## SnNiMn2 in F-43m, cubic
DFT (r2SCAN) results
calculated VBM–CBM gap: 0.00 eV

## AlClF4 in P21/c, monoclinic
GW (G0W0@r2SCAN) results
calculated VBM–CBM gap: 7.71 eV